{"compound": "(100) TiSe surface", "space_group": "Pnma, #62", "system": "12.8 Å film", "method": "DFT-LDA", "remark": "doubtful: it includes the strain energy of another functional's geometry", "surface energy σ [J/m^2]": 2.0}
{"compound": "(010) Ta₂AgLiTe₆ surface", "space_group": "C2/m, #12", "system": "3.7 Å film", "method": "DFT (PBEsol)", "surface energy σ [J/m^2]": 0.5}
{"compound": "AlB2-type NbB2", "space_group": "P6/mmm", "system": "(11-20) surface, 10.8 Å film", "method": "SevenNet-l3i5 (machine-learned potential)", "surface energy σ [J/m^2]": 2.0}
{"compound": "(010) GaAu surface", "space_group": "Pnma, #62", "system": "3.7 Å film", "method": "DFT (PBE)", "surface energy σ [J/m^2]": 0.7}
{"compound": "(100) Mo₂WTa₂ surface", "space_group": "C2/m, #12", "system": "13.0 Å film", "method": "PET-OMAD-S (machine-learned potential)", "surface energy σ [J/m^2]": 3.1}
{"compound": "(112̄0) ordered Cd₀.₅Hg₀.₅Te surface", "space_group": "R3m, #160", "system": "9.4 Å film", "method": "r2SCAN meta-GGA", "surface energy σ [J/m^2]": 0.2}
{"compound": "(112̄0) ordered Ga₀.₅Al₁.₅O₃ surface", "space_group": "R3̄, #148", "system": "7.3 Å film", "method": "PET-OMAD-S (machine-learned potential)", "surface energy σ [J/m^2]": 1.7}
{"compound": "(112̄0) RuMoN₂ surface", "space_group": "P6₃/mmc, #194", "system": "5.8 Å film", "method": "PET-OMAD-S (machine-learned potential)", "surface energy σ [J/m^2]": 2.0}